First-principles data

1. orthorhombic Rh5Ge3 in Pbam: r²SCAN root-mean-square Fermi velocity 2.37 10⁵ m/s, plasma frequency along a 2.67 eV, plasma frequency along b 1.97 eV, plasma frequency along c 2.82 eV
2. tetragonal Mn7Ge in I4mm: r²SCAN (remark: the magnetic order is undecided) magnetic moment 0.00 μB/atom
3. triclinic NiGa8Sn7F40 in P1: HSE06 calculated band gap 4.15 eV
4. orthorhombic PrCuGa2 in Cmcm: r²SCAN formation energy -0.60 eV/atom
5. tetragonal K4UO5 in I4/m: HSE06 formation energy -2.33 eV/atom
6. Mo8Ga41 in R-3: revTPSS formation energy -0.17 eV/atom
7. monoclinic ordered Ba0.25Sr0.75SnO3 in Pm: r²SCAN magnetic moment 0.00 μB/atom
8. triclinic Ge2Cl3F in P-1, (0 0 1) facet: r2SCAN+rVV10 (remark: edges about 0.4 eV deeper on a face of like energy) semilocal electron affinity 3.21 eV, semilocal ionisation energy 6.91 eV
9. orthorhombic Ca4N2S in Cmcm: r2SCAN+rVV10 volume 18.7 Å³/atom
10. tetragonal ordered HgGe0.5Si0.5P2 in I-4: HSE06 with spin-orbit coupling where it matters, averaged at 300 K, over all directions mean hole mass in HSE06 0.35 mₑ
11. orthorhombic Mn5Al in Cmmm, (1 3 1) facet: r²SCAN surface energy 1.62 J/m2
12. orthorhombic K2SnSe3 in Cmce: r²SCAN electronic permittivity by r2SCAN 5.08
13. CaAl2Si2-type BaCd2As2 in P-3m1, (10-12) surface: r²SCAN surface energy 0.57 J/m2
14. Ga2Te2S in Imm2: r2SCAN+rVV10 bulk modulus 31 GPa
15. tetragonal KBaAg2Po4 in I4mm, (1 1 6) facet: r²SCAN surface energy 0.34 J/m2
16. orthorhombic TiTa2C3 in Immm, (1 0 3) facet: r²SCAN surface energy 1.79 J/m2